Simulation summary

Within ωB97M-V//ωB97X-D3(BJ), the gas-phase dissociation MeC≡CMe⁺ → CH3CC + CH3⁺ (parent molecule: 2-butyne) (remark: not checked against measurements) is found to have a fragmentation energy at 0 K of 6.05 eV.